At the PW91 level, SrPbO3 (strontium plumbate) [#156] (remark: doubtful) shows a density of states N(E) averaged over approximately EF ± 0.2 eV of 0.063 states/eV per atom.